At the r2SCAN meta-GGA level, an O atom (bonded to 3 In and 1 Zn; 3.06 Å from the defect) at an O vacancy holding one H (charge -1; as H on metal; the missing O was bonded to 1 In, 1 Ga and 2 Zn; nearest metals Ga at 1.9 Å, Zn at 2.1 Å, In at 2.3 Å, Ga at 2.4 Å and Zn at 2.5 Å) in InGaZnO4 (amorphous, quench rate = 270 K/ps) (remark: not checked against measurements; a learned potential made the glass; metals trap two of the electrons, and in HSE06 such forms are almost never as stable as charge +1; without the cell's charged background, about 0.2 eV higher per unit of positive charge; with the core hole its sign may differ) shows an initial-state ΔBE(O 1s) vs. the O mean in the defect-free film of -0.38 eV and an initial-state O 1s core-level shift (CLS) from the same atom's binding energy in the pristine structure of 0.00 eV.
At the transition-state theory on rev-vdW-DF2//r2SCAN+rVV10 level, the reaction Hf(NMe2)4 → C8H23HfN4* + H* (by C-H scission; Hf(NMe2)4 = tetrakis(dimethylamido)hafnium) at a full inhibitor layer of trimethoxy(propyl)silane (bound by Si(nPr)(OMe)3 → SiC5H13O2* + CH2O* + ½ H2; 2.0 per nm²), less one molecule per cell, on bare (110) face of molybdenum (10 Pa gas pressure, 1.54 nm² cell) (remark: not checked against measurements; with estimated vibrations) shows an Arrhenius Ea of the reaction from the adsorbed state at 250 °C of 0.28 eV, a lg(k/s⁻¹) for the reaction starting from the adsorbed state, 250 °C of 10.4, a base-10 logarithm of the reverse rate coefficient in s⁻¹ at 250 °C of 2.9 and a log10 of the reaction probability per impingement at T = 250 °C of -6.1.
At the r2SCAN on HSE06 geometries level, C on O's site next to C on O's site in monoclinic HfO2 (space group P21/c) (charge +1, spin 1/2, on the O site with 3 Hf at a mean 2.08 Å and the O site with 3 Hf at a mean 2.08 Å, about C1 symmetry, nucleus: C with 1 C at 1.30 Å and 3 Hf at 2.22 to 2.67 Å, part of the defect, 1.3 Å from the atom with the most spin) shows a Voronoi spin population of the atom of 0.257 electrons.
At the scalar-relativistic PBE0 level, an isolated Y⁰–Mo⁰ atom pair (lowest electronic state found, head-on collision, vs. center-of-mass energy) (remark: not checked against measurements) shows a minimum interatomic separation R_min in a collision at 1 eV of 1.837 Å, a minimum interatomic separation R_min in a collision at 3 eV of 1.743 Å, a minimum interatomic separation R_min in a collision at 10 eV of 1.579 Å, a minimum interatomic separation R_min in a collision at 30 eV of 1.384 Å, a minimum interatomic separation R_min in a collision at 100 eV of 1.138 Å and a minimum interatomic separation R_min in a collision at 300 eV of 0.906 Å.
At the HSE06 hybrid DFT level, an interstitial Ir atom in α-quartz SiO2 (ground-state structure at each charge state q) (remark: the supercell may bias an open shell's anisotropy; not checked against measurements) shows a CTL (+1/0) referenced to the valence band edge, cell volume changed hydrostatically by -1.5% of 4.044 eV, a CTL (+1/0) referenced to the valence band edge, cell volume changed hydrostatically by +1.5% of 3.978 eV, a (+1/0) charge transition level above the VBM at -2% biaxial strain in the (001) plane of 4.020 eV, a (+1/0) charge transition level above the VBM at +2% biaxial strain in the (001) plane of 3.960 eV, a (+1/0) charge transition level above the VBM at -1% strain under uniaxial stress along [100], most favorable defect orientation of 4.018 eV and a (+1/0) charge transition level above the VBM at +1% strain under uniaxial stress along [100], most favorable defect orientation of 3.983 eV.
According to binary-encounter-Bethe (BEB) theory on Hartree-Fock orbitals with an ωB97M-V threshold, gaseous HfOI2 (name: diiodooxohafnium) (remark: not checked against measurements; Hartree-Fock's electronic state may differ from DFT's) has an ionization rate constant Kiz for Maxwellian electrons at Te = 2 eV of 5.4e-16 m³/s, an ionization rate constant Kiz for Maxwellian electrons at Te = 3 eV of 4.4e-15 m³/s, an ionization rate constant Kiz for Maxwellian electrons at Te = 5 eV of 2.7e-14 m³/s and an ionization rate constant Kiz for Maxwellian electrons at Te = 10 eV of 1.2e-13 m³/s.
At the r2SCAN meta-GGA level, the layered hexagonal polymorph of Al0.75Sc0.25N (kept unbuckled) with zinc on 18.8% of the metal sites and 6.25% of the nitrogen sites vacant for charge balance (cell and ions relaxed to zero stress, single Al27Sc12Zn9N45 SQS cell) (remark: not checked against measurements) shows a cell length a of 3.444 Å and a c of 4.289 Å.
According to r2SCAN meta-GGA, the Σ3 (111)[1-10] symmetric tilt grain boundary in bcc Nb (remark: a lower structure of the clean boundary exists) has a largest cavity radius, center to nearest nucleus of 2.14 Å.
At the r2SCAN+rVV10 level, 4H-SiC(0001), with one H on each top Si atom, after adsorbing 12.2 H per nm² (0.98 nm² cell) (remark: a rebuilt layer, which a real surface needn't reach; from a provisional projection; on the hexagonally stacked one of this polytype's two terraces) shows an average ICOHP of the H-C bonds for added H coordinated to 1 C of -8.71 eV and an ICOBI-derived mean bond order of H–C bonds formed by added H having 1 C in the first coordination shell of 0.90.
According to r2SCAN+rVV10//rev-vdW-DF2, the reaction Hacac* → acac* + H* on Al-terminated θ-CuAl2(001) (Hacac: acetylacetone (enol), acac: acetylacetonate) (remark: not checked against measurements; the surface itself rearranges) has a ΔEr (each adsorbed species calculated separately) of -0.92 eV.
According to DFT (PBEsol), TiO2 (anatase) (single-domain (101) film, +1% epitaxial strain, C2/m phase, parent anatase axes, T = 0 K, fixed strain) (remark: the same calculation in r2SCAN+rVV10 missed its lab check) has a ⟨εs⟩ of 56.3, a static k value in the film thickness direction of 53.4, a static dielectric constant along a of 58.7, a static dielectric constant along b of 80.1 and an εc(0) of 30.2.
At the transition-state theory on optB88-vdW//r2SCAN+rVV10 level, bis(ethylcyclopentadienyl)ruthenium adsorbed on a full inhibitor layer of 1-hexyne (bound by BuCCH → C6H9* + ½ H2; 5.6 per nm²), less one molecule per cell, on clean TiN (100) facet (in-plane cell area 1.78 nm²) (remark: not checked against measurements; its electronic state is in doubt; with estimated vibrations) shows an Ea(molecular desorption, 250 °C) in the Arrhenius rate law of 0.78 eV, a base-10 logarithm of the rate constant for desorption of the intact molecule in s⁻¹ at 150 °C of 9.0, a base-10 logarithm of the rate constant for desorption of the intact molecule in s⁻¹ at 250 °C of 10.8 and a base-10 logarithm of the rate constant for desorption of the intact molecule in s⁻¹ at 350 °C of 11.9.
At the r2SCAN-D4//ωB97X-D3(BJ) level, gaseous FeH(CO)4⁺ (singlet, cation of: tetracarbonylhydridoiron) shows an E(triplet) − E(singlet) of 0.42 eV.
At the ωB97M-V//ωB97X-D3(BJ) level, the gas-phase dissociation Ni(CO)(CNMe)⁻ → Ni(CO)⁻ + CNMe (CNMe: methyl isocyanide) (remark: not checked against measurements) shows a dissociation energy D_0 of 1.80 eV.
According to HSE06 (relaxed in HSE06), a peroxide-type STH defect (q = +2) in a-InGaZnO (In/Ga/Zn = 2/3/1) (on atoms within a few Å of an O site at the top of the valence band, originally bonded to Ga at 1.89 Å, Zn at 2.12 Å, In at 2.24 Å, In at 2.33 Å) (remark: a learned potential made the glass; not checked against measurements, and a related check on crystals missed; one site in one model) has a defect correlation energy U_eff of -0.39 eV.
According to r2SCAN on HSE06 geometries, Ga on Si's site next to In on Si's site in diamond cubic Si (space group Fd-3m) (charge -1, spin 1/2, about C3v symmetry, nucleus: In with 3 Si at 2.52 Å and 1 Ga at 2.68 Å, part of the defect, 2.68 Å from the atom with the most spin) has a Voronoi spin population of the atom of 0.214 electrons.
According to PBE0-D3(BJ)//ωB97X-D3(BJ), the appearance of I⁺ from gaseous CClI3 under electron impact (co-products: CClI2 + 2 e⁻) has a reaction threshold energy from thermochemistry at 0 K of 11.87 eV.
According to DFT (PBEsol), an interstitial H atom in c-BN (ground-state configuration along the migration path) (remark: not checked against measurements) has a minimum principal component of the elastic dipole tensor, charge state -1, Fermi level at the valence band maximum (positive for expansion) of 10.0 eV, a middle eigenvalue of the elastic dipole tensor, charge state -1, EF at the valence band maximum (positive for lattice expansion) of 10.0 eV and a P_max(q = -1, EF = E_VBM), largest eigenvalue of the elastic dipole tensor (positive = expansion) of 10.9 eV.
According to r2SCAN meta-GGA, an O atom (of a hydroxyl; neighbours Ga at 2.00 Å (which has 3 O), Ga at 2.03 Å (5 O); H at 0.967 Å; 0.97 Å from the defect) at interstitial H (charge -1; as a hydroxyl; nearest metals Ga at 2.5 Å, Ga at 2.5 Å, Zn at 2.6 Å, Zn at 2.7 Å and Ga at 3.1 Å) in a-GaZnO (Ga:Zn = 2:1) (remark: such values missed their lab check; a learned potential made the glass; metals trap two of the electrons, and in HSE06 such forms are almost never as stable as charge +1; includes a lasting rearrangement of the glass; the sign means little, as η is near 1) has a C_Q (e²qQ/h) of ¹⁷O of -6.35 MHz and an electric field gradient asymmetry parameter of 0.94.
According to B3LYP-D4/C-PCM, the second intermediate species in Si–N bond rupture via H2SO4 attack on SiF3-NHSiH3 (a molecular model of silicon nitride) in water (3 further explicit waters, etchant at 1 mol/L, its parts already together, associative path; at this point: adduct) has a length of the Si–N bond to the leaving group of 1.942 Å, an internuclear separation R(Si–O) of the new bond of 1.675 Å and an angle θ between the newly formed bond and the bond to the leaving group (LG) of 84 °.
According to HISS + transition-state theory with r2SCAN prefactors, interstitial H in amorphous In-Ga-O with an In/Ga atomic ratio of 1/1 (180-atom model no. 8) (remark: a learned potential made the glass; the activation energy is too high, to judge by measurements; the highest saddle's energy is only estimated) has an Ea from an Arrhenius fit of the defect diffusivity over 100–400 °C, charge state +1 of 1.72 eV and an Arrhenius pre-exponential of the diffusivity as log10(D0 in cm²/s), q = +1, T = 100–400 °C of -0.5.
According to RPBE on rescaled rev-vdW-DF2 geometries, subsurface H migration toward the (111) surface of Ir (1.7 hydrogen atoms per square nanometer, reaching the best surface site from the best buried site no deeper than 2.15 Å) has a ZPE-uncorrected overall barrier of 0.04 eV.
At the rev-vdW-DF2//r2SCAN+rVV10 level, the reaction HF(g) → F(surface) + 1/2 H2(g) on initially clean Ru(0001) after adsorption of 1.3 F atoms per nm² (0.76 nm² slab cell) (remark: r2SCAN+rVV10 missed its lab check) shows an avg. reaction energy, zero to current coverage of -0.39 eV.
According to optB88-vdW//rev-vdW-DF2, the reaction Mo(OH)Cl4* → MoCl4* + OH* on Si-terminated tetragonal MoSi2(112) (remark: this method puts whole depositions too far uphill) has a ΔEr (each adsorbed species calculated separately) of -0.32 eV.